[SCAN+rVV10] tetragonal BiMg4Rb4As3 in I4mm, tetragonal (remark: doubtful: it includes the strain energy of another functional's geometry): ΔE_mix vs. P4/nmm RbMgAs and P4/nmm RbMgBi = 17.76 meV/atom